First-principles data

HSE06-D3(BJ)//r2SCAN+rVV10 predicts that the reaction Zr(NMe2)4 → Zr(NMe2)3* + NMe2* (dissociative adsorption) on bare α-Al2O3(0001) (A_cell = 1.37 nm²) (remark: not checked against measurements) has a reactant adsorption energy (negative if bound) of -6.66 eV and a reaction energy referenced to the separated reactants, for the most favourable site found of -6.51 eV.